α-quartz SiO2 (P3221), C on O's site next to interstitial Li, charge -1 by r2SCAN meta-GGA (remark: such values missed their lab check) → initial-state Si 2p binding-energy shift from the perfect crystal (one atom 0.7 Å from the defect's centre) -1.65 eV, initial-state O 1s binding-energy shift from the perfect crystal (one atom 1.1 Å from the defect's centre) -0.69 eV, initial-state O 1s binding-energy shift from the perfect crystal (one atom 1.8 Å from the defect's centre, the lower in value of 2 sorts there) -1.33 eV, initial-state O 1s binding-energy shift from the perfect crystal (one atom 1.8 Å from the defect's centre, the higher in value of 2 sorts there) -1.19 eV, initial-state O 1s binding-energy shift from the perfect crystal (one atom 2.7 Å from the defect's centre) -3.59 eV, initial-state O 1s binding-energy shift from the perfect crystal (one atom 3.3 Å from the defect's centre) -1.02 eV
diamond cubic Si (Fd-3m), Te on Si's site next to Zn on Si's site, charge 0 by r2SCAN meta-GGA (remark: such values missed their lab check; one k-point can split like atoms by about 0.3 eV; the frozen core may make Si's shifts 10 to 20% too large) → initial-state Si 2p binding-energy shift from the perfect crystal (mean over 3 atoms 2.9 Å from the defect's centre) -0.70 eV, initial-state Si 2p binding-energy shift from the perfect crystal (mean over 3 atoms 3.3 Å from the defect's centre) 0.70 eV, initial-state Si 2p binding-energy shift from the perfect crystal (mean over 5 atoms 4.0 Å from the defect's centre) -0.12 eV, initial-state Si 2p binding-energy shift from the perfect crystal (mean over 3 atoms 4.7 Å from the defect's centre) -0.19 eV